Computed values

We ran DFT (PBEsol) on fcc Pd and found that its longitudinal speed of sound in a polycrystal is 4.800 km/s, its transverse speed of sound in a polycrystal is 2.121 km/s and its elastic Debye temperature is 291.5 K. When it is measured, the longitudinal speed of sound is 4540 m/s (fcc, 293 K), the transverse speed of sound is 1900 m/s (fcc) and the Debye temperature is 275 K.
When ordered Ta0.5Nb0.5C in P4/mmm (biaxially strained by +1.5% in the (110) plane) is calculated with TPSS, the density of states within about 0.2 eV of the Fermi level is 0.335 states/eV per atom and the mean Fermi velocity is 8.594 10⁵ m/s.